formula; case; functional; remark; initial-state ΔBE(O 1s) vs. defect-free crystal (single atom at r = 0.8 Å from defect center) [eV]; initial-state ΔBE(O 1s) vs. defect-free crystal (single atom at r = 2.3 Å from defect center) [eV]; initial-state ΔBE(O 1s) vs. defect-free crystal (single atom at r = 2.4 Å from defect center) [eV]; initial-state ΔBE(O 1s) vs. defect-free crystal (single atom at r = 2.7 Å from defect center) [eV]; initial-state ΔBE(O 1s) vs. defect-free crystal (single atom at r = 2.8 Å from defect center) [eV]; initial-state ΔEB(O 1s), defective minus perfect crystal, for a single atom 3.0 Å from the defect centre (lower signed value of 2 site types there) [eV]
α-quartz silicon(IV) oxide; Ga replacing Si next to Ge replacing Si, q = -1; DFT (r2SCAN); such values missed their lab check; -1.47; -0.73; -1.82; -1.87; -0.73; -1.84